Computed values

Hf2V2FeRuNi2 (Pmm2, orthorhombic), m/n superlattice, m = 1, n = 1
functional: r2SCAN meta-GGA
average distance between Fe and its 13 nearest neighbours: 2.732 Å